Simulation summary

formula, system, functional, remark, armchair-direction polar displacement of the metals at reaction coordinate s = 0.22 Å [Å], armchair-direction polar displacement of the metals at reaction coordinate s = 0.51 Å [Å], armchair-direction polar displacement of the metals at reaction coordinate s = 0.76 Å [Å], armchair-direction polar displacement of the metals at reaction coordinate s = 1.28 Å [Å], armchair-direction polar displacement of the metals at reaction coordinate s = 1.62 Å [Å]
an SnS-type monolayer of GeS, "at +2% biaxial strain, uniform polarization reversal at fixed lattice, s is the path length over all atoms", r²SCAN+rVV10, not checked against measurements, 0.65, 0.46, 0.28, 0.02, 0.00